Simulation summary

Task: estimate the r2SCAN result for monoclinic Ba4Ir3O10 (#14).
Answer: mean Ba on-site force constant 88 N/m, mean Ir on-site force constant 558 N/m and mean O on-site force constant 169 N/m

Task: estimate the r²SCAN+rVV10 result for tetragonal AgMgSe4Zn2 (#121).
Answer: mean Ag on-site force constant 69 N/m, mean Mg on-site force constant 90 N/m, mean Zn on-site force constant 96 N/m and mean Se on-site force constant 119 N/m

Q: What does r2SCAN give for tetragonal As2CaRu2 (#139)?
A: The mean Ca on-site force constant is 52 N/m, the mean Ru on-site force constant is 225 N/m and the mean As on-site force constant is 202 N/m.

Task: estimate the r²SCAN+U result for trigonal NiO6Ta2 (#150).
Answer: mean Ni on-site force constant 205 N/m, mean Ta on-site force constant 482 N/m and mean O on-site force constant 236 N/m

Task: estimate the r2SCAN result for tetragonal MoO4Sr.
Answer: mean Sr on-site force constant 107 N/m, mean Mo on-site force constant 938 N/m and mean O on-site force constant 248 N/m

Q: What does r²SCAN+U give for monoclinic Ag3F7Mn (#8)?
A: The mean Ag on-site force constant is 90 N/m, the mean Mn on-site force constant is 374 N/m and the mean F on-site force constant is 87 N/m.

Task: estimate the r²SCAN+U result for orthorhombic N3NiO9 (#46).
Answer: mean Ni on-site force constant 240 N/m, mean N on-site force constant 823 N/m and mean O on-site force constant 375 N/m

Task: estimate the r2SCAN result for triclinic Ag2CuO4P (#1).
Answer: mean Ag on-site force constant 57 N/m, mean Cu on-site force constant 153 N/m, mean P on-site force constant 896 N/m and mean O on-site force constant 306 N/m

Q: What does r2SCAN give for trigonal INaNiO6 (#149)?
A: The mean Na on-site force constant is 43 N/m, the mean Ni on-site force constant is 582 N/m, the mean I on-site force constant is 810 N/m and the mean O on-site force constant is 252 N/m.

Task: estimate the r2SCAN result for Dy4B6O15 (C2/c).
Answer: mean Dy on-site force constant 232 N/m, mean B on-site force constant 503 N/m and mean O on-site force constant 348 N/m

Task: estimate the r²SCAN+rVV10 result for Rb2Hg3Se4 (Ibam).
Answer: mean Rb on-site force constant 23 N/m, mean Hg on-site force constant 94 N/m and mean Se on-site force constant 90 N/m

Q: What does r2SCAN give for tongbaite (C2Cr3)?
A: The mean Cr on-site force constant is 257 N/m and the mean C on-site force constant is 213 N/m.

Q: What does r2SCAN give for orthorhombic AlS4ScZn (#74)?
A: The mean Zn on-site force constant is 95 N/m, the mean Sc on-site force constant is 159 N/m, the mean Al on-site force constant is 117 N/m and the mean S on-site force constant is 140 N/m.

Q: What does r2SCAN give for orthorhombic Al2NiY (#63)?
A: The mean Y on-site force constant is 114 N/m, the mean Ni on-site force constant is 131 N/m and the mean Al on-site force constant is 123 N/m.

Task: estimate the r2SCAN result for tetragonal TiW3 (#123).
Answer: mean Ti on-site force constant 205 N/m and mean W on-site force constant 254 N/m

Q: What does r²SCAN+U give for pyrochlore Mn2O7Tl2?
A: The mean Tl on-site force constant is 194 N/m, the mean Mn on-site force constant is 394 N/m and the mean O on-site force constant is 196 N/m.

Q: What does r2SCAN give for cubic BeTe (#216)?
A: The mean Be on-site force constant is 105 N/m and the mean Te on-site force constant is 145 N/m.

Task: estimate the r2SCAN result for rhombohedral Ba3O6Se (#148).
Answer: mean Ba on-site force constant 106 N/m, mean Se on-site force constant 607 N/m and mean O on-site force constant 178 N/m

Q: What does r2SCAN give for trigonal GaInIrO6 (#163)?
A: The mean In on-site force constant is 192 N/m, the mean Ga on-site force constant is 257 N/m, the mean Ir on-site force constant is 767 N/m and the mean O on-site force constant is 233 N/m.

Q: What does r²SCAN+rVV10 give for orthorhombic AgCs2I3 (#62)?
A: The mean Cs on-site force constant is 26 N/m, the mean Ag on-site force constant is 35 N/m and the mean I on-site force constant is 38 N/m.

Task: estimate the r²SCAN+U result for rhombohedral Bi2MnO6Ti (#146).
Answer: mean Bi on-site force constant 178 N/m, mean Mn on-site force constant 147 N/m, mean Ti on-site force constant 333 N/m and mean O on-site force constant 152 N/m

Task: estimate the r²SCAN+U result for Cs2Mn(SO4)2·6H2O (P21/c).
Answer: mean Cs on-site force constant 33 N/m, mean Mn on-site force constant 154 N/m, mean H on-site force constant 258 N/m, mean S on-site force constant 1222 N/m and mean O on-site force constant 433 N/m

Q: What does r2SCAN give for triclinic CuNb2O6 (#2)?
A: The mean Cu on-site force constant is 187 N/m, the mean Nb on-site force constant is 557 N/m and the mean O on-site force constant is 236 N/m.

Task: estimate the r2SCAN result for hexagonal Ba(ClO4)2·3H2O (#176).
Answer: mean Ba on-site force constant 72 N/m, mean H on-site force constant 291 N/m, mean Cl on-site force constant 1324 N/m and mean O on-site force constant 414 N/m